crystal; symmetry; case; theory; result
Cd2SeSO8; Pm, monoclinic; (001) biaxial strain, ε = +1%; SevenNet-0 (machine-learned potential); "energy relative to the unstrained cell 0.786 meV/atom; mean in-plane stress, positive in tension 0.912 GPa"
tetragonal tungstia; P4/nmm, tetragonal; +2% strain applied along the [110] axis; DFT (PBE); "energy relative to the unstrained cell 8.318 meV/atom; uniaxial stress, positive in tension 9.380 GPa"
MnLi2F4; Cmmm, orthorhombic; (001) biaxial strain, ε = +1%; MACE-MPA-0 (machine-learned potential); "energy relative to the unstrained cell 0.770 meV/atom; mean in-plane stress, positive in tension 1.002 GPa"
rock-salt TiN; Fm-3m; +0.5% uniaxial strain along [110]; GFN1-xTB (tight binding); "energy relative to the unstrained cell 0.218 meV/atom; uniaxial stress, positive in tension 1.299 GPa"